a (10-10)-oriented SnKAs surface (P6$_{3}$mc) (slab thickness = 10.7 Å) was studied in PET-MAD-S 1.6 (machine-learned potential), where its surface energy per unit area equals 0.7 J/m2. Within PW91, a (11-20)-oriented ordered MgS$_{0.5}$Se$_{0.5}$ surface (P3m1) (slab thickness = 6.2 Å) (remark: doubtful: it includes the strain energy of another functional's geometry) is found to have a surface energy per unit area of 0.5 J/m2. Within PET-MAD-S 1.6 (machine-learned potential), a (010)-oriented Ta$_{3}$CN$_{2}$ surface (Amm2) (slab thickness = 4.5 Å) is found to have a surface energy per unit area of 3.5 J/m2. Within MACE-MPA-0 (machine-learned potential), a (110)-oriented beta-cristobalite silica surface (I-42d) (slab thickness = 7.1 Å) is found to have a surface energy per unit area of 1.9 J/m2. Measurements on SiO2 (amorphous) find a mean surface energy of 0.259 J/m² (296 K, surface in air, HF solution calorimetry).